{"formula": "α-cristobalite SiO2(101) surface with 4.9 single silanol groups per nm²", "case": "band of the bend of OH bonded to Si (mixed with the Si-O stretch of OH bonded to Si; the 4th highest in wavenumber of 4 such; one mode per cell) at the reacting site after the step O-H* + Si(nPr)(OMe)3 → O-Si(nPr)(OMe)2* + MeOH, cell area 1.6 nm²", "xc": "PBEsol", "remark": "not checked against measurements; the product may have lower forms; rough, from few k-points", "infrared intensity per cell, sum of the two in-plane polarizations [km/mol]": 230}